First-principles data

Calculations on clean amorphous InGaZnO4 with adsorbed CF2 (coverage 0.86 per nm², reacted: split into CF (on Ga and O) and F (on Ga and Zn), 1 C-F bond opened) with ωB97M-V//r2SCAN+rVV10 (remark: not checked against measurements; one small patch, and a learned potential made the glass; other products may be lower) yield a reactive adsorption energy from the gas (negative if exothermic) of -3.73 eV.

Calculations on acetylacetone (enol) adsorbed on α-cristobalite SiO2(101) with 2.4 OSiMe3 and 2.4 OH per nm² (coverage 0.61 per nm², reacted: C6H11O2 (with CH3 from the surface, on Si), 1 O-H bond opened and 1 O-H bond formed) with rev-vdW-DF2//r2SCAN+rVV10 (remark: not checked against measurements; one of several forms of this termination; other products may be lower) yield a reactive adsorption energy from the gas (negative if exothermic) of -1.17 eV.

Calculations on ethanethiol on the bare RuO2(110) surface (coverage 0.85 per nm², reacted: split into C2H5S (on Ru) and H (on O), 1 S-H bond opened) with r2SCAN+rVV10 (remark: this method missed its lab check; the slab's magnetism is unchecked; the slab's magnetism is probably much exaggerated; other products may be lower) yield a reactive adsorption energy from the gas (negative if exothermic) of -2.46 eV.

Calculations on SiH2Cl2 adsorbed on Ru(0001), with a quarter layer of O in hcp hollows (2×2) (coverage 0.99 per nm², reacted: split into SiHCl (on O and Ru), H (on Ru) and Cl (on Ru), 1 Si-H and 1 Si-Cl bonds opened) with vdW-DF2 (remark: not checked against measurements; other products may be lower) yield a reactive adsorption energy from the gas (negative if exothermic) of -1.17 eV.

With HSE06-D3//r2SCAN+rVV10, we obtain for SiBr4 on a clean germanium (100) surface, p(2×2) reconstruction with asymmetric (buckled) dimers (coverage 0.78 per nm², reacted: split into SiBr3 (on Ge) and Br (on Ge), 1 Br-Si bond opened) (remark: the same calculation in r2SCAN+rVV10 missed its lab check; other products may be lower) a reactive adsorption energy from the gas (negative if exothermic) of -2.52 eV.

With vdW-DF2, we obtain for HCl adsorbed at the bare TiN(111) surface terminated by Ti atoms (coverage 1.08 per nm², reacted: split into Cl (on Ti) and H (on Ti), 1 Cl-H bond opened) (remark: the same calculation in r2SCAN+rVV10 missed its lab check; other products may be lower) a reactive adsorption energy from the gas (negative if exothermic) of -4.28 eV.

With RPBE-D3//r2SCAN+rVV10, we obtain for F2 on Si(100)-(2×1) with each dimer atom capped by a single Cl (coverage 0.85 per nm², reacted: split into 2 × F (on Si), 1 F-F bond opened) (remark: not checked against measurements; other products may be lower) a reactive adsorption energy from the gas (negative if exothermic) of -5.93 eV.

With rev-vdW-DF2, we obtain for ClF on an otherwise clean Cu(111) surface (coverage 1.14 per nm², reacted: split into F (on Cu) and Cl (on Cu), 1 Cl-F bond opened) (remark: the same calculation in r2SCAN+rVV10 missed its lab check) a reactive adsorption energy from the gas (negative if exothermic) of -4.28 eV.

With r2SCAN+rVV10, we obtain for NF3 adsorbate on monoclinic HfO2(001) bearing 7.6 bridging F per nm² from fluorination (coverage 0.95 per nm², reacted: split into NO (with O from the surface, unbound) and 3 × F (on Hf), 3 F-N bonds opened) (remark: not checked against measurements; one of several forms of this termination; the surface is metastable, as it has a lower form; other products may be lower) a reactive adsorption energy from the gas (negative if exothermic) of -4.93 eV.

With RPBE, we obtain for B2H6 adsorbed on W(110), with half a layer of O in threefold hollows (2×1) (coverage 0.88 per nm², reacted: 1 of its H on 2 W, 1 of its B on 3 W, 2 of its H on 1 W, 1 of its B on 1 W, rearranged, and in the adsorbate 1 B-H bond opened) (remark: not checked against measurements; other products may be lower) a reactive adsorption energy from the gas (negative if exothermic) of -0.34 eV.

With rev-vdW-DF2, we obtain for HfCp2Cl2 adsorbed on bare θ-TaN(0001), ending in Ta (coverage 1.12 per nm², reacted: split into HfC10H10Cl (on Ta) and Cl (on Ta), 1 Hf-Cl bond opened) (remark: the same calculation in r2SCAN+rVV10 missed its lab check; the surface is metastable, as it has a lower form; other products may be lower) a reactive adsorption energy from the gas (negative if exothermic) of -4.23 eV.

With ωB97M-V//r2SCAN+rVV10, we obtain for AlMe2Cl adsorbed on bare β-Si3N4(10-10) (coverage 0.76 per nm², reacted: split into AlCH3 (on N), CH3 (on Si) and Cl (on Si), 1 Al-C and 1 Al-Cl bonds opened) (remark: not checked against measurements; counts from the monomer, though the vapour can be largely dimers) a reactive adsorption energy from the gas (negative if exothermic) of -7.58 eV.

Calculations on atomic N adsorbed on hydroxylated α-Al2O3(0001), with 15.3 bridging OH per nm² (coverage 0.73 per nm², reacted: NH (with H from the surface, on O)) with HSE06-D3//r2SCAN+rVV10 (remark: not checked against measurements; other products may be lower) yield a reactive adsorption energy from the gas (negative if exothermic) of -1.98 eV.

With r2SCAN+rVV10, we obtain for AlHMe2 adsorbed on Ir(111), with a quarter layer of O in fcc hollows (2×2) (coverage 0.98 per nm², reacted: split into AlCH3 (on Ir and O), H (on Ir) and CH3 (on O), 1 Al-H and 1 Al-C bonds opened) (remark: not checked against measurements; counts from the monomer, though the vapour can be largely dimers) a reactive adsorption energy from the gas (negative if exothermic) of -4.54 eV.

With ωB97M-V//r2SCAN+rVV10, we obtain for NF3 precursor or gas species adsorbed on hydroxylated anatase TiO2(001), terminal OH site density 4.7/nm² (coverage 0.78 per nm², reacted: split into NO (with O from the surface, unbound) and 3 × F (on Ti), 3 F-N bonds opened) (remark: not checked against measurements; the real surface's reconstruction is left out; other products may be lower) a reactive adsorption energy from the gas (negative if exothermic) of -4.65 eV.

Calculations on HCl adsorbed on bare bixbyite In2O3(111) (coverage 0.56 per nm², reacted: split into Cl (on In) and H (on O), 1 Cl-H bond opened) with r2SCAN+rVV10 (remark: not checked against measurements; other products may be lower) yield a reactive adsorption energy from the gas (negative if exothermic) of -2.81 eV.

With vdW-DF2, we obtain for GeH4 adsorbed on bare Rh(111) (coverage 1.01 per nm², reacted: split into GeH (on Rh) and 3 × H (on Rh), 3 Ge-H bonds opened) (remark: the same calculation in r2SCAN+rVV10 missed its lab check) a reactive adsorption energy from the gas (negative if exothermic) of -2.27 eV.

Calculations on MgCp2 adsorbed on bare NiSi(010), in the setting Pnma, whose b is the shortest axis (coverage 0.89 per nm², reacted: split into MgC5H5 (on Ni) and C5H5 (on Ni and Si), 5 Mg-C bonds opened) with vdW-DF2 (remark: not checked against measurements; the thin slab distorts; the surface is metastable, as it has a lower form; other products may be lower) yield a reactive adsorption energy from the gas (negative if exothermic) of -1.09 eV.

Calculations on MeCHO adsorbed on bare α-MoO3(010) (coverage 0.77 per nm², reacted: 1 of its C on 1 O, rearranged, and in the adsorbate 1 C-H bond opened and 1 O-H bond formed) with HSE06-D3//r2SCAN+rVV10 (remark: other products may be lower) yield a reactive adsorption energy from the gas (negative if exothermic) of -1.36 eV.

Calculations on H2S adsorbed on hydroxylated wurtzite ZnO(0001), with 5.6 bridging OH per nm² (coverage 0.92 per nm², reacted: split into SH (on Zn) and H (on O), 1 S-H bond opened) with rev-vdW-DF2//r2SCAN+rVV10 (remark: not checked against measurements; the slab has an unscreened polarization field; other products may be lower) yield a reactive adsorption energy from the gas (negative if exothermic) of -1.79 eV.

With rev-vdW-DF2//r2SCAN+rVV10, we obtain for AlCl3 on the fluorinated rutile SnO2(110) surface carrying 4.7 terminal and 4.7 bridging F atoms per nm² (coverage 0.78 per nm², reacted: split into AlFCl2 (with F from the surface, on F) and Cl (on Sn), 1 Al-Cl bond opened) (remark: not checked against measurements; depends on the slab's thickness; counts from the monomer, though the vapour can be largely dimers; other products may be lower) a reactive adsorption energy from the gas (negative if exothermic) of -1.64 eV.

With HSE06-D3//r2SCAN+rVV10, we obtain for NF3 on Cl-terminated Si0.5Ge0.5(100)-(2×1), with one Cl per dimer atom (coverage 0.82 per nm², reacted: split into NF (on Ge and Si), F (on Si) and F (on Ge), 2 F-N bonds opened) (remark: not checked against measurements; one random arrangement of the alloy; other products may be lower) a reactive adsorption energy from the gas (negative if exothermic) of -4.73 eV.

With HSE06-D3//r2SCAN+rVV10, we obtain for SiH4 on the unhydroxylated, clean rutile GeO2(110) slab (coverage 0.93 per nm², reacted: split into SiH3 (on O) and H (on Ge), 1 Si-H bond opened) (remark: not checked against measurements; depends on the slab's thickness; other products may be lower) a reactive adsorption energy from the gas (negative if exothermic) of -1.97 eV.

With RPBE-D3//r2SCAN+rVV10, we obtain for XeF2 adsorbate on a bare m-ZrO2(-111) slab (coverage 0.75 per nm², reacted: split into Xe (on Zr) and 2 × F (on Zr), 2 Xe-F bonds opened) (remark: not checked against measurements; other products may be lower) a reactive adsorption energy from the gas (negative if exothermic) of -2.28 eV.